Simulation summary

a 6-atom Pt cluster on Ru(0001), with a quarter layer of O in hcp hollows (2×2), unreacted with the surface | r2SCAN+rVV10 (remark: this method missed its lab check; a larger cell may hold a lower, longer shape; rests on an intact structure that is metastable against reacting with the surface; the program warned about an electronic state; the slab's magnetism may be an artefact) | energy of the heaped or upright form less the flat-lying form 0.60 eV
trifluoroacetylacetone (enol) adsorbed on α-quartz SiO2(0001) with 9.7 geminal silanols per nm², intact molecule, surface coverage 0.70 nm^-2 | r2SCAN+rVV10 (remark: this method missed its lab check) | binding energy to the surface (negative if bound) -0.67 eV
hydrogenated amorphous silicon carbonitride (SiCN:H) with 39% H (modelled as Si36N22C28H54), reaction Si-CH3 + HF → Si-F + CH4 of one molecule with one Si-CH3 bond, at one 1.86 Å bond picked for a low transition state, with the attacked Si bonded to 2 N and 2 C, and the leaving C to 3 H and 1 Si at angles of 110°, 111° and 112° to the bond | PBE0-D3(BJ) on r2SCAN+rVV10 geometries (remark: not checked against measurements; the glass is a bond-switching model) | initial-state energy (molecule next to the bond) referenced to the free gas and the bare glass -0.25 eV
vacuum-separated ZrO2 (111) slab containing 4 cation layers and constructed from the monoclinic structure (space group P21/c), unpassivated | HSE06 on r2SCAN+rVV10 geometries (remark: this method missed its lab check; the k-mesh can miss a band edge) | ionization energy from the bulk VBM averaged over both surfaces 7.92 eV
reaction 1/2 [IrCl3]2(g) + 3/2 HCHO(g) → Ir(s) + 3/2 CO(g) + 3 HCl(g) | r2SCAN+rVV10//rev-vdW-DF2 (remark: this method missed its lab check, putting depositions too far uphill) | ZPE-uncorrected reaction energy (electronic energies only) -1.32 eV | reaction free energy ΔG(T = 200 °C, pi = 1 bar for each gas) -3.17 eV | reaction free energy ΔG(T = 300 °C, pi = 1 bar for each gas) -3.49 eV | reaction free energy ΔG(T = 400 °C, pi = 1 bar for each gas) -3.82 eV
GaN, N(Ga), total magnetic moment 1 μB for q = +3 and 0 μB for q = +2 | HISS (remark: such values missed their lab check) | vertical luminescence energy for conduction-band electron capture, initial defect charge +3 2.54 eV | E_abs for hole photoemission to the valence band from q = +3 (vertical) 1.51 eV
amorphous InZnO_x (In/Zn = 1/3), H atom (neighbours Zn at 1.59 Å (which has 3 O), Zn at 1.88 Å (4 O); nearest O at 2.40 and 2.59 Å) at an O vacancy holding one H (charge -1; as H on metal; the missing O was bonded to 1 In and 3 Zn; nearest metals Zn at 1.5 Å, Zn at 1.7 Å, Zn at 1.8 Å, Zn at 2.6 Å and Zn at 2.9 Å) | HSE06 on r2SCAN geometries (remark: such values missed their lab check, which had only other elements; a learned potential made the glass; metals trap two of the electrons, and in HSE06 such forms are almost never as stable as charge +1) | nuclear quadrupole coupling constant C_Q of ²H 0.082 MHz | η (EFG) 0.07
the aqueous cleavage of the Si-O bond of Si(OSiH3)(OH)2-OSiH3 (a cluster model of SiO2) by F⁻, 3 further explicit waters, etchant at 1 mol/L, associative path | ωB97M-V/SMD//B3LYP-D4 (remark: this method missed its lab check) | reactant complex (RC) electronic energy relative to infinitely separated reactants -61.5 kJ/mol | electronic energy of TS1 (Si–F bond formation) relative to the isolated reactants -49.0 kJ/mol | electronic energy of the intermediate adduct with respect to the isolated reactants -63.4 kJ/mol | electronic energy ΔE of the second TS (rupture of the Si–O bond) measured from the separated reactants -15.6 kJ/mol | electronic energy of the post-reaction complex with respect to the separated reactants -46.5 kJ/mol
gas-phase dissociative ionization e⁻ + IrCp(CO)(NCMe) → IrCp(CO) + MeCN⁺ + 2 e⁻, NCMe: acetonitrile | ωB97M-V//ωB97X-D3(BJ) (remark: not checked against measurements; a ground state's spin is unsure) | thermochemical threshold at 0 K 13.44 eV
isolated system of one neutral cobalt atom and one neutral zinc atom, lowest state found, head-on (180° c.m. scattering), c.m. energies | scalar-relativistic ωB97M-V (remark: not checked against measurements) | minimum internuclear distance at a collision energy of 1 eV 1.965 Å | minimum internuclear distance at a collision energy of 3 eV 1.758 Å | minimum internuclear distance at a collision energy of 10 eV 1.495 Å | minimum internuclear distance at a collision energy of 30 eV 1.241 Å | minimum internuclear distance at a collision energy of 100 eV 0.977 Å | minimum internuclear distance at a collision energy of 300 eV 0.753 Å
wurtzite ZnO (P63mc), Sn on Zn's site, with the pure elements as reservoirs | r2SCAN with HSE06 band edges (remark: not checked against measurements) | defect formation energy E^f for a mid-gap Fermi level -0.25 eV | most stable charge state with the Fermi level at midgap 2 e
slab model of the orthorhombic Pca21 HfO2 (010) surface (free-standing, 2 cation layers), polar along c, both faces bare | PBEsol on r2SCAN+rVV10 geometries (remark: not checked against measurements) | E_surf (mean of both faces) 1.79 J m-2 | relative energy with the bulk monoclinic (P21/c) phase set to zero 1533.0 meV per cation | energy of the uncleaved crystal above the bulk monoclinic phase (space group P21/c) 60.0 meV per cation | absolute value of the vacuum-level discontinuity across the film 0.01 eV
reaction of SiH3-H with F⁻ in water that breaks the Si–H bond, 1 M etchant, 3 more waters treated explicitly, associative channel | ωB97M-V/C-PCM//B3LYP-D4 (remark: this method missed its lab check) | ΔG‡ at 25 °C (maximum rise in G from the reactants or any prior minimum) 101.9 kJ/mol | log10 of the Eyring rate constant per bond (s⁻¹) at 25 °C and 1 M etchant -5.1
bond cleavage in isolated Co(CO)3⁻ giving Co(CO)2⁻ + CO | ωB97M-V//ωB97X-D3(BJ) (remark: not checked against measurements; unsure, as CCSD(T) disagrees; the double hybrid and the other functionals disagree; a ground state's spin is unsure; spin-contaminated) | ΔE_diss(0 K) 1.72 eV
electron-impact cracking of Si(O)H gas to SiO⁺ + H + 2e⁻ | r2SCAN-D4//ωB97X-D3(BJ) (remark: not checked against measurements) | thermochemical threshold at 0 K 12.52 eV
intermediate formed when BBr3 undergoes gas-phase ligand exchange with BH3 to yield BHBr2 and BH2Br, singlet state, old and new bonds both present | PBE0-D3(BJ)//ωB97X-D3(BJ) (remark: not checked against measurements) | relative enthalpy at 298 K (vs. separated reactants) -70.5 kJ/mol
gas-phase dissociative electron attachment e⁻ + InH2(OiPr) → InH(OiPr)⁻ + H | ωB97M-V//ωB97X-D3(BJ) (remark: not checked against measurements) | thermochemical threshold at 0 K 1.08 eV
transfer of one H atom from adsorbed cyclo[CH(SiH)CHCHCHCH] to the surface, giving cyclo[CH(Si)CHCHCHCH]*, on the silicon-terminated (10-12) facet of TaSi2 | harmonic transition-state theory on r2SCAN+rVV10//rev-vdW-DF2 (remark: the same calculation in rev-vdW-DF2 missed its lab check on barriers) | log10 of the rate constant of the forward reaction in s⁻¹ at 200 °C 13.0 | log10 of the rate constant of the forward reaction in s⁻¹ at 300 °C 13.0 | log10 of the rate constant of the forward reaction in s⁻¹ at 400 °C 13.0 | log10 kb (s⁻¹ per site, unit coverages) at 300 °C 10.4
tetragonal P42/nmc HfO2 with Ca substituting 6.25% of the cation sites and charge-compensating vacancies on 3.12% of the O sites, in-plane lattice fixed to the polar phase's (111) plane at -2% biaxial strain, most stable orientation of this phase, one Hf30Ca2O62 special quasirandom structure | r2SCAN (remark: not checked against measurements; the tetragonal cell is distorted, and is tetragonal only on average) | direction-averaged optical permittivity 4.59
aqueous complex formation ([Co(H2O)6]^2+ + C5H8NO2^- = [Co(C5H8NO2)(H2O)4]^+ + 2 H2O), ligand, in any protonation state: L-prolinate | r2SCAN-D4/SMD//B3LYP-D4 with no outer waters (remark: the same calculation in ωB97M-V/SMD missed its lab check; the method's mean absolute error on like measurements is 8.8 log units) | log10 of the complex formation constant at 25 °C 13.1
H interstitial near the amorphous Al2O3/amorphous InGa3Zn2O8 interface, d = 4.0 Å from interface 1 into a-InGa3Zn2O8, bonding: 1 O (q = +1), 1 Ga + 1 Zn (q = -1) | TASK (remark: one site in one model; a metastable level in HSE06; the glass itself may hold the carrier; includes a wider rearrangement of the stack; the same calculation in HSE06 missed its lab check) | (0/-1) charge transition level above the a-InGa3Zn2O8 VBM 0.02 eV
one added water molecule (whole or as two hydroxyls) in amorphous InGaZnO4 (cooled at 270 K/ps), at a site beside a void where it rests at charge 0 as two hydroxyls, with O bonded to Ga at 1.97 Å, In at 2.31 Å, In at 2.33 Å, and O bonded to Ga at 1.94 Å, In at 2.22 Å, Fermi level at the conduction band minimum, against water vapour | HSE06 (relaxed in HSE06) (remark: a learned potential made the glass; not checked against measurements, and a related check on crystals missed; without dispersion; one site in one model) | E_form, charge state 0 -0.99 eV
W_Ga + H near the interface of amorphous Al2O3 on amorphous InGaZnO4, in the amorphous InGaZnO4, 6.7 Å away from interface 1 | HSE06 (remark: one site in one model; includes a wider rearrangement of the stack; not checked against measurements) | binding energy versus interstitial H 4.7 Å into amorphous InGaZnO4, positive if bound, p-type limit with EF at the a-InGaZnO4 VBM -0.49 eV | H binding energy relative to interstitial H 4.7 Å into a-InGaZnO4, positive if bound, EF at midgap of a-InGaZnO4 -0.49 eV | EB, positive when bound, relative to interstitial H 4.7 Å deep in amorphous InGaZnO4, EF = E_CBM of amorphous InGaZnO4 -0.49 eV
H2O adsorbed on Al-terminated RuAl(100) | detailed balance with unit sticking on optB88-vdW//rev-vdW-DF2 (remark: the same calculation in rev-vdW-DF2 missed its lab check on binding energies) | log10(k_des/s⁻¹) at 200 °C 9.6 | log10(k_des/s⁻¹) at 300 °C 10.5 | log10(k_des/s⁻¹) at 400 °C 11.1
O vacancy near the amorphous HfO2/amorphous InGa3Zn2O8 interface, 6.3 Å into the amorphous InGa3Zn2O8 from interface 1, total charge +2, reaction: H in the O vacancy + H on a nearby anion → the vacancy + H2 | r2SCAN (remark: one path at one site in one model; the H2 is bound to the site; the end was held apart, and is no minimum; not checked against measurements) | energy of the final state relative to the initial state 1.16 eV
a single Cu adatom at an A step (with a square microfacet), with Sn in every second site of its edge, of Cu(111) | r2SCAN+rVV10 (remark: this method missed its lab check on barriers; the adatom is metastable, as it's lower once it enters or rearranges the surface; the added element's arrangement is assumed) | hopping activation energy on the upper side of the step, on the terrace 0.071 eV | hop barrier for an adatom attached at the step's foot, moving along the step 0.264 eV | E_hop for descent over the step (from the upper edge) 0.632 eV | ES barrier for descent by hopping, E_saddle(step) − E_saddle(terrace) 0.644 eV | step-down diffusion barrier via atomic exchange, relative to the upper-edge site 0.165 eV | saddle-point energy for step descent by exchange relative to the terrace-diffusion saddle point 0.177 eV
the gas-phase dissociative electron attachment e⁻ + B(O)Me → BO⁻ + CH3 | PBE0-D3(BJ)//ωB97X-D3(BJ) (remark: not checked against measurements) | thermochemical threshold at 0 K 2.46 eV
S substituting for Cu at the (112)[1-10] symmetric tilt grain boundary in θ-CuAl2, substituting on the most compressed Cu site, one solute atom per 0.83 nm² | r2SCAN (remark: not checked against measurements; the solute relaxes over 1 Å off that site) | segregation energy relative to a substitutional site in bulk CuAl2 (negative = favorable segregation) 0.06 eV
reaction Ti(N(CH3)2)Cl* → TiCl* + N(CH3)2* on Si-terminated C54-TiSi2(111) | harmonic transition-state theory on rev-vdW-DF2 (remark: this method missed its lab check on barriers) | log10 of the rate constant of the forward reaction in s⁻¹ at 200 °C 11.2 | log10 of the rate constant of the forward reaction in s⁻¹ at 300 °C 11.5 | log10 of the rate constant of the forward reaction in s⁻¹ at 400 °C 11.7 | log10 kb (s⁻¹ per site, unit coverages) at 300 °C 11.4
the gas-phase dissociative electron attachment e⁻ + RuO2H2 → Ru(O)H2⁻ + O | CCSD(T)//ωB97X-D3(BJ) (remark: not checked against measurements; some of this molecule's thresholds have a large triples correction) | thermochemical threshold at 0 K 3.95 eV
B2 InY (#221), r2SCAN-relaxed structure | r2SCAN | ρ₀ × λ, isotropic constant electron mean free path 22.4 ×10⁻¹⁶ Ω m²
the gas-phase dissociation BH(NH3) → B(NH3) + H | ωB97M-V//ωB97X-D3(BJ) (remark: not checked against measurements; a ground state's spin is unsure) | BDE at 0 K 3.67 eV